Crystal & Space group & Method & Intraband plasma energy at the r2SCAN level [eV] & r2SCAN resistivity of a square wire of width 8 nm at 300 K [μΩ·cm] & Phonon-limited resistivity at 77 K from the Ziman formula (r2SCAN) [μΩ·cm] & r2SCAN phonon-limited TCR at 300 K [% per K] & Electron transport lifetime τtr at 300 K (Drude model, r2SCAN) [fs] & Electrical resistivity anisotropy ratio (max/min) \\
\hline
hexagonal Hg3Li & P6_3/mmc & r2SCAN & 6.57 & 34.0 & 7.06 & 0.337 & 3.8 & 1.36 \\